Task: estimate the rev-vdW-DF2 result for a parallel-aligned MoS2 bilayer undergoing in-plane interlayer translation from AbA BcB to AbA CaC registry (site letters run upward through the stack, cations lowercase and anions uppercase) (remark: not checked against measurements).
Answer: maximum interlayer shear stress 518 MPa

Task: estimate the r2SCAN+rVV10 result for a parallel bilayer of GaSe-type AlS on GaS sliding from AbbA BccB to AbbA CaaC stacking (anion positions in capital letters, lowest plane first, strained to remove the lattice mismatch) (remark: not checked against measurements; the shear stress is rough).
Answer: peak interlayer shear stress (out of AbbA CaaC stacking) 265 MPa